compound	system	method	remark	E_slab+ads − E_slab − E_ads,free [eV]
bis(N,N'-diisopropylacetamidinato)cobalt adsorbed on α-cristobalite SiO2(101) with 4.9 single silanols per nm²	adsorbed without dissociation, 0.61/nm²	RPBE-D3//r2SCAN+rVV10	the same calculation in r2SCAN+rVV10 missed its lab check	-1.15